Calculated properties

| compound | space group | system | functional | remark | result | measured |
|---|---|---|---|---|---|---|
| Cs2LiRhF6 | Fm-3m | - | DFT-HSE06 | - | calculated smallest direct gap 4.371 eV; median energy of the optical transitions 14.75 eV | - |
| trigonal GaIn7Te3Se5 | P3m1, no. 156 | - | rMGGAC | doubtful: the run may have ended in a false, metastable or unconverged electronic or spin state | calculated smallest direct gap 1.148 eV | - |
| rhombohedral HgRb2Cs2Sb2 | R-3m, no. 166 | - | DFT-HSE06 | - | calculated smallest direct gap 1.422 eV; hole mass (harmonic mean over directions) 1.210 m_e | - |
| tetragonal Ag2BaGeSe4 | I-42m, no. 121 | - | M06-SX | - | calculated smallest direct gap 1.647 eV | Ag2BaGeSe4 (orthorhombic, I222): band gap 1.57 eV |
| orthorhombic ZrNa2Cs2Se4 | C222, no. 21 | - | DD-RSH-CAM | - | calculated smallest direct gap 4.708 eV | - |
| ZrSi2O6 | C222 | at 5 GPa | r2SCAN0 | - | calculated smallest direct gap 8.022 eV | - |
| monoclinic Se2F | C2/m, no. 12 | - | DFT (LDA) | doubtful: the gap is so narrow that the bands may be crossed or inverted | calculated smallest direct gap 0.358 eV | - |
| monoclinic C4H9N | P21/c, no. 14 | - | r2SCAN+D3(BJ) | - | calculated smallest direct gap 4.606 eV | - |
| tetragonal TlHg2LiS4 | I-42m, no. 121 | - | DFT-HSE06 | - | calculated smallest direct gap 1.368 eV | - |
| YLuC3N6 | R3 | - | DFT-HSE06 | - | calculated smallest direct gap 4.965 eV; median energy of the optical transitions 8.596 eV | - |
| monoclinic CAsF5N2OSe2 | P21/c, no. 14 | using the CAsF5N2OS2 cell parameters | DFT (LDA) | - | calculated smallest direct gap 2.328 eV | - |
| trigonal Ge2Bi2S5 | P-3m1, no. 164 | - | r2SCAN+rVV10 | - | calculated smallest direct gap 0.778 eV | - |